With harmonic transition-state theory on optB88-vdW//rev-vdW-DF2, we obtain for Ru(CO)4* dissociation into Ru(CO)3* and CO* on Ru(0001) with 7.9 preadsorbed NH per nm² (surface cell area 1.02 nm²) (remark: the same calculation in rev-vdW-DF2 missed its lab check on clean surfaces' barriers; the layer rearranges into a higher form than its reference, and a lower one may exist; may be too fast, as any rise to the separated fragments isn't counted) a log10 γ (reaction probability per gas-phase collision with the surface, no blocking by the layer, 300 °C) of 0.0.